Calculated properties

* rhombohedral graphite (carbon), +1.5% uniaxial strain along [11-20]: optB88-vdW strain energy 5.916 meV/atom, uniaxial stress (tension positive) 14.24 GPa
* Nb4GaC2 (R-3m), +1% uniaxial strain along [11-20]: PET-MAD-S 1.6 (machine-learned potential) strain energy 0.977 meV/atom, uniaxial stress (tension positive) 2.303 GPa
* C$_{16}$H$_{24}$Cl$_2$N$_2$O$_4$ (P-1), -2% biaxial strain in the (001) plane: rVV10 strain energy 0.669 meV/atom, mean biaxial stress (tension positive) -0.673 GPa
* PbSeSnTe (P4mm), +1.5% uniaxial strain along [001]: PBEsol strain energy 1.567 meV/atom, uniaxial stress (tension positive) 1.074 GPa